{"formula": "(001)-oriented B20 nickel monosilicide surface", "case": "4.5 Å film", "xc": "PBE", "work function Φ [eV]": 4.73, "experiment": "NiSi (Pnma): work function = 4.82 eV"}
{"formula": "Br4CoNi", "sg": "C2/m, #12", "xc": "PBE", "largest single-site spin moment (m_max) [Bohr magnetons]": 2.454}